First-principles data

LDA gives the (100) tetragonal O4TiW surface [I-4m2] (film 7.7 angstroms in thickness) an average distance from each atom to its closest neighbor of 1.881 Å, a geometric slab thickness excluding atomic radii of 6.651 Å and a shortest interatomic contact of 1.783 Å.